* reaction Ru(PhEt)(chd)* → Ru(cyclo[CH2CHCHCHCHCH])(PhEt)* + H* on Ru(10-15) precovered with 5.9 NH per nm², 1.69 nm² cell, PhEt: ethylbenzene, chd: 1,3-cyclohexadiene: r2SCAN+rVV10//rev-vdW-DF2 (remark: the same calculation in rev-vdW-DF2 missed its lab check on clean surfaces' barriers; a bond is so stretched that an adsorbate may be little more than its pieces; the layer rearranges into a higher form than its reference, and a lower one may exist; an adsorbate's ring lies on the surface, and has nearly left its metal; it may split as it lands; the barrier may be far too high, as the path may not begin at the reactant's lowest pose; the search may have missed a lower arrangement of the layer; the barrier may be too low, as DFT didn't follow the whole path) activation energy from the adsorbed reactant 0.61 eV
* reaction cyclo[C(CHCH2)CHCHCHCH]* → cyclo[C(CHCH2)CCHCHCH]* + H* on Al-terminated NiAl(100): RPBE//rev-vdW-DF2 activation energy from the adsorbed reactant 1.98 eV
* reaction Ni(EtCp)2* → Ni(cyclo[C(CHCH3)CHCHCHCH])(EtCp)* + H* on Ni/Si-terminated NiSi(111) precovered with 3.9 CH3 per nm², lateral cell area: 1.54 nm²: RPBE//rev-vdW-DF2 (remark: the reactant is unbound in this method, so this means little) activation energy from the adsorbed reactant 0.85 eV
* bond scission of adsorbed CH3CH2C that gives CH3CHC* and H* on rhodium (100): rev-vdW-DF2 (remark: this method missed its lab check) activation energy from the adsorbed reactant 0.60 eV
* SiClCH3* → CH3* + SiCl* on Co/Si-terminated CoSi2(110): RPBE//rev-vdW-DF2 activation energy from the adsorbed reactant 0.94 eV
* the reaction Al(CH3)2Cl* → Al(CH3)Cl* + CH3* on Al/Sc-terminated Al3Sc(111) precovered with 4.3 N(CH3)2 per nm², 1.16 nm² cell: rev-vdW-DF2 (remark: this method missed its lab check on clean surfaces' barriers; the surface itself rearranges; the layer rearranges into a higher form than its reference, and a lower one may exist; an adsorbed state may be short-lived; the saddle has no imaginary mode on a rigid slab) activation energy from the adsorbed reactant 2.12 eV
* HfCl* → Hf* + Cl* on HfN(100) (Hf/N termination): optB88-vdW//rev-vdW-DF2 (remark: the same calculation in rev-vdW-DF2 missed its lab check) activation energy from the adsorbed reactant 0.73 eV
* reaction Mo(PhEt)2* → Mo(cyclo[C(CHCH3)CHCHCHCHCH])(PhEt)* + H* on Mo(321) precovered with 7.8 H per nm², 1.67 nm² cell, PhEt: ethylbenzene: rev-vdW-DF2 (remark: this method missed its lab check on clean surfaces' barriers; an adsorbate's ring lies on the surface, and has nearly left its metal) activation energy from the adsorbed reactant 0.55 eV
* decomposition of adsorbed IrCl(CO)3 to adsorbed IrCl(CO)2 and adsorbed CO on Ir(111) with 7.8 preadsorbed Si atoms per nm², lateral cell area: 1.03 nm²: optB88-vdW//rev-vdW-DF2 (remark: the same calculation in rev-vdW-DF2 missed its lab check on clean surfaces' barriers; a bond is so stretched that an adsorbate may be little more than its pieces; it may split as it lands; the barrier may be far too high, as the path may not begin at the reactant's lowest pose; only an estimate, as no saddle converged) activation energy from the adsorbed reactant 0.64 eV
* reaction AlCpCl2* → AlCpCl* + Cl* on Al-terminated Ni2Al3(10-11): RPBE//rev-vdW-DF2 activation energy from the adsorbed reactant 0.67 eV, energy of the activated complex relative to the reactant in the gas phase -0.79 eV
* reaction Ru(C6H6)(chd)* → Ru(C6H6)* + chd* on Al-terminated RuAl(100) precovered with 6.2 CH3 per nm², 1.61 nm² cell, chd: 1,3-cyclohexadiene: rev-vdW-DF2 (remark: this method missed its lab check on clean surfaces' barriers; the path may rise further; only an estimate, as no saddle converged; further bonds break past the saddle) activation energy from the adsorbed reactant 4.58 eV, energy of the activated complex relative to the reactant in the gas phase 3.80 eV
* reaction Zr(cyclo[C(CH2)CHCHCHCH])* → Zr* + cyclo[C(CH2)CHCHCHCH]* on Al-terminated D023-ZrAl3(110): r2SCAN+rVV10//rev-vdW-DF2 (remark: the same calculation in rev-vdW-DF2 missed its lab check; a much lower path may exist) activation energy from the adsorbed reactant 2.77 eV